Simulation summary

At the PBEsol+U+V (U and V by linear response) level, Cs7Cu2Cl11 in P-1 (element: Cu) shows a largest moment of an atom by PBEsol+U+V of 0.58 μB.
At the PBEsol+U+V (U and V by linear response) level, tetragonal VO(AsO4) in P4/n (element: V) shows a largest moment of an atom by PBEsol+U+V of 0.00 μB.
According to PBEsol+U+V (U and V by linear response), rhombohedral FeScF6 in R-3 (element: Fe) has a largest moment of an atom by PBEsol+U+V of 4.02 μB.
According to PBEsol+U+V (U and V by linear response), monoclinic FeF4 in P21/c (element: Fe) has a largest moment of an atom by PBEsol+U+V of 3.08 μB.
At the PBEsol+U+V (U and V by linear response) level, Mn2SiO4 in Fddd (element: Mn) shows a largest moment of an atom by PBEsol+U+V of 4.16 μB.
At the PBEsol+U+V (U and V by linear response) level, monoclinic FeP2O4F4 in C2 shows a largest moment of an atom by PBEsol+U+V of 3.36 μB.
According to PBEsol+U+V (U and V by linear response), triclinic NiMn2VO6 in P1 (element: V) has a largest moment of an atom by PBEsol+U+V of 4.01 μB.
According to PBEsol+U+V (U and V by linear response), monoclinic Cu2(CO3)Br2 in C2 (element: Cu) has a largest moment of an atom by PBEsol+U+V of 0.62 μB.
According to PBEsol+U+V (U and V by linear response), T-phase BiFeO3 (element: Fe) has a largest moment of an atom by PBEsol+U+V of 3.65 μB.
According to PBEsol+U+V (U and V by linear response), monoclinic BaFe(SO4)2 in C2/m (element: Fe) has a largest moment of an atom by PBEsol+U+V of 3.44 μB.
At the PBEsol+U+V (U and V by linear response) level, orthorhombic CaReO3 in Pnma (element: Re) shows a largest moment of an atom by PBEsol+U+V of 1.34 μB.
At the PBEsol+U+V (U and V by linear response) level, AgMn2FeSe4 in I-42m (element: Fe) shows a largest moment of an atom by PBEsol+U+V of 4.39 μB.
According to PBEsol+U+V (U and V by linear response), monoclinic FeS2O6F2 in C2 has a largest moment of an atom by PBEsol+U+V of 3.50 μB.
According to PBEsol+U+V (U and V by linear response), tetragonal Ca2CuO2Cl2 in I4/mmm (element: Cu) has a largest moment of an atom by PBEsol+U+V of 0.64 μB.
At the PBEsol+U+V (U and V by linear response) level, triclinic FeHfF6 in P-1 shows a largest moment of an atom by PBEsol+U+V of 3.46 μB.
At the PBEsol+U+V (U and V by linear response) level, monoclinic Na3TaO4 in P2/c (element: Ta) shows a largest moment of an atom by PBEsol+U+V of 0.00 μB.